First-principles data

Formula; Symmetry; Case; Method; Result
Ag8Ni; I4/mmm; -; vdW-DF3-opt1; average volume per atom 16.2 A^3/atom
pyrite-type GeN2; -; -2% strain applied along the [111] axis; DFT (PBEsol); "onset energy of strong light absorption (abs. coeff. 10/μm) 3.606 eV; spectral reflectance at 589 nm 22.81 %; refractive index at 589 nm 2.829; extinction coefficient κ (λ = 589 nm) 0.000; refractive index at 193 nm 2.656; extinction coefficient κ (λ = 193 nm) 1.966"
C4H7BrClNS2; Cc; -; DFT (r2SCAN); average volume per atom 13.6 A^3/atom
NiAl2B2; P4/mbm; -; SevenNet-0 (machine-learned potential); frequency of the lowest Γ-point optical mode (negative values denote imaginary frequencies) 118.3 cm^-1
Cu6SnWSe8; F-43m; -; DFT (PBEsol); average volume per atom 22.0 A^3/atom
La2Pt2SiGe3; Amm2; +1.5% strain applied along the [001] axis; DFT (PBEsol); "average DOS within approximately ±0.2 eV of the Fermi level 0.363 states/eV per atom; uniaxial stress σ (positive in tension) 1.591 GPa"
C7H3ClN2O2; P-1; at 6 gigapascals; HSE06+D3(BJ); calculated min. direct gap 3.454 eV
In2PbCl2Br2; C2/m; -2.4% equibiaxial strain in (001); DFT-LDA; me* 0.54 m0